gas-phase diatomic BrF dissociating to Br + F by r²SCAN-D4//ωB97X-D3(BJ) (remark: not checked against measurements) => bond dissociation energy at 0 K 2.54 eV
gas-phase dissociation Rh(hfac)(CO)2 → Rh(hfac)(CO) + CO, hfac: hexafluoroacetylacetonato by B2GP-PLYP-D3(BJ)//ωB97X-D3(BJ) (remark: not checked against measurements) => bond dissociation energy at 0 K 2.46 eV
gas-phase dissociation HfCp2(OMe)2 → HfCp2(OMe) + OCH3 by ωB97M-V//ωB97X-D3(BJ) (remark: not checked against measurements) => bond dissociation energy at 0 K 4.31 eV
gas-phase dissociation BH2(NEt2) → BH(NEt2) + H by r²SCAN-D4//ωB97X-D3(BJ) (remark: not checked against measurements) => bond dissociation energy at 0 K 4.29 eV